DFT results

Compound	Symmetry	System	Functional	Calculated VBM–CBM gap [eV]
Ga4NP2As	R3m	P = 6 GPa	HSE06	0.0
CuPt-ordered GaAlAs2	-	-	mTASK	2.0
CsRbSnBrCl3I2	C2	-	GW (G₀W₀@HSE06)	4.0
RbCdYF6	P312	on the lattice of RbCdBiF6	r2SCANh	6.8
Fe3N	P6322	-	rMS-RPBEl	0.0
CdGaSbSe	R3m	-	DD-r2SCANH	1.0
HfPt2Se5Te	Cm	-	DSH+SOC	0.7
Sr2ScO3Cl	P4/nmm	uniaxial [110] strain of -3%	MS1	4.5
SnGe	P-3m1	P = 4 GPa	WC	0.0
CdHg2Te3	I-4m2	-	SOGGA	0.0
GeSi6C7	R3m	on the lattice of SnSi6C7	HISS+SOC	3.0
HfPtGa2	Cmcm	-	r2SCAN	0.0
CsAuZnTe2	Cmme	-	HSE06	2.2
In2Te5	C2/m	uniaxial [010] strain of +1.5%	r2SCAN+D4	0.8
AlCd	P-3m1	4/4 SL	HSE12s	0.0
MoVTe4	P-6m2	uniaxial [1-100] strain of -3%	HSE06	0.5